{"formula": "hexagonal InN", "case": "Cl at the N position", "xc": "HSE", "d_min(Cl–In), q = +2 [Å]": 2.57, "chlorine displacement from the lattice site in the +2 charge state [Å]": 0.07}